First-principles data

1. monoclinic hafnium(IV) oxide (space group P21/c), complex formed by substitutional fluorine on the oxygen site and substitutional carbon on the oxygen site, charge 0, spin 1/2, on the O site with 4 Hf at a mean 2.20 Å and the O site with 3 Hf at a mean 2.08 Å, about C1 symmetry, nucleus: O with 3 Hf at 2.04 to 2.16 Å, 2.99 Å from the atom with the most spin: r2SCAN on HSE06 geometries (remark: this charge is never the stable one; in a test radical the isotropic part was over 25% off the all-electron value) ¹⁷O hyperfine coupling (A_xx + A_yy + A_zz)/3 -6.73 MHz, ¹⁷O anisotropic HFCC A_aniso (A∥ = A_iso + 2A_aniso) -3.80 MHz
2. interface between bcc vanadium (110) and fcc rhodium (111), lowest layer listed first, strain within 2.5%, close-packed rows parallel: LDA + Landauer transport (remark: the same calculation in r2SCAN missed its lab check; an idealized interface; its magnetic state is unsure) ASR (area-specific resistance) 0.642 fΩ m², average reflection probability R for electrons incident from the lower V side 57.7 %, 1 − T̄ for electrons incident from the upper Rh (T̄ = mean transmission probability) 58.8 %, ballistic Landauer conductance per unit area 0.9074 ×10¹⁵ S/m²
3. P21/c monoclinic ZrO2 with 12.5% La and 6.25% Ce cation-site substitution and 3.12% compensating O-site vacancies, stress-free, Zr26La4Ce2O62 SQS supercell, one configuration: hybrid DFT (HSE06) ⟨ε^S⟩, static relative permittivity 21.8, ε_min^S (static, smallest principal value) 19.2, second-largest principal static permittivity at constant strain 22.1, maximum principal static dielectric constant, strain-clamped 24.2
4. hexafluorobutadiene adsorbed on amorphous SiO2 with 4.1 Si-CH3 per nm², coverage 0.69 per nm², reacted: split into C5H3F5 (with CH3 from the surface, unbound) and F (on Si), 1 C-F bond opened and 1 C-C bond formed: HSE06-D3//r2SCAN+rVV10 (remark: not checked against measurements; one small patch, and a learned potential made the glass; other products may be lower) energy of reactive adsorption from the gas phase, negative for exothermic adsorption -3.18 eV
5. amorphous InGaZnO_x (In/Ga/Zn molar ratio 1/3/2), O atom (neighbours Ga at 1.87 Å (which has 5 O), Zn at 1.96 Å (4 O), In at 2.11 Å (5 O); H at 2.25 Å; 2.25 Å from the defect) at interstitial H (charge 0; as H on metal; nearest metals Zn at 1.9 Å, In at 2.2 Å, Ga at 2.2 Å, Ga at 3.1 Å and Ga at 3.3 Å): DFT (r2SCAN) (remark: a learned potential made the glass; the structure isn't a minimum in HSE06; this form is never the stable one in HSE06) l = 0 component of the spin population in the atom's PAW augmentation sphere 0.005 electrons, on-site p spin magnetisation within the PAW radius 0.153 electrons
6. oxygen vacancy near the interface of silicon (001) with HfO2, lower Si(001)/a-HfO2 interface (interface 2), 4.2 Å into the a-HfO2, site bonded to 3 Hf: HISS (remark: one site in one model; shallow levels aren't counted; the defect moves or rebonds away from this site; a lower structure may be missing) Fermi-level-independent charge state within the band gap of Si 2 e
7. PF3 adlayer on the Al-terminated RuAl (100) facet, A = 1.07 nm²: harmonic free energies on optB88-vdW//rev-vdW-DF2 (remark: not checked against measurements; rough, and ignores reactions) θ_eq(400 °C, 10 Pa PF3) 1.9 per nm²
8. decomposition of surface-bound CH3CCH to surface-bound CH3CC and hydrogen adatom on Ru(10-11): r2SCAN+rVV10//rev-vdW-DF2 (remark: not checked against measurements) surface reaction energy ΔE, each adsorbate in its own cell -0.44 eV